Simulation summary

Compound	Space group	Case	Functional	Remark	Result
aqueous hydrolysis of the Si-O bond joining Si(CH2CH2CF3)(CH3)2 and OSiH3 in a silylated-oxide or low-k-film cluster model, with water as the only reagent	-	microsolvated by 3 additional waters, in pure water, associative channel	PBE0-D3(BJ)/SMD//B3LYP-D4	this method missed its lab check	Gibbs free energy of activation ΔG‡ at 25 °C for the greatest climb from the reactants or any previously reached minimum 149.7 kJ mol⁻¹; decadic logarithm of the Eyring–Polanyi rate per bond in s⁻¹ at 25 °C in neat water -13.4
CdTe	F-43m	cleavage on the (100) plane, cut between atomic planes 1.64 Å apart, with Te outermost on one side and Cd on the other	r²SCAN	-	normal traction Tn at rigid opening δ = 0.15 Å 3.62 GPa; normal traction Tn at rigid opening δ = 0.3 Å 6.60 GPa; normal traction Tn at rigid opening δ = 0.45 Å 8.94 GPa; normal traction Tn at rigid opening δ = 0.6 Å 10.6 GPa; normal traction Tn at rigid opening δ = 0.8 Å 12.0 GPa; normal traction Tn at rigid opening δ = 1 Å 12.3 GPa
α-Al2O3	R-3c, no. 167	Co interstitial defect (Co(i)), in the energetically most favorable arrangement on its migration route	r²SCAN	not checked against measurements	relaxation volume for q = +3, EF at the VBM 13.0 Å³; relaxation volume at charge +3, Fermi level at the bottom of the conduction band 36.8 Å³
hydrogenated amorphous silicon carbonitride (SiCN:H) with 21% H (modelled as Si46N32C26H28)	-	one Xe atom, at one cell's bottleneck, in a ring of 11 Si, 4 C and 7 N atoms, centred 1.66 Å from the nearest atom of the undisturbed glass, closest contact Xe to H 2.37 Å	r2SCAN on r2SCAN+rVV10 geometries	not checked against measurements; the glass is a bond-switching model; counted from a lower form of the glass	bottleneck energy of the easiest permeation path through the glass, relative to the permeant in vacuum 4.34 eV; diffusion activation energy ED (maximum along the most favourable pathway through the glass, measured from the most stable site) 4.29 eV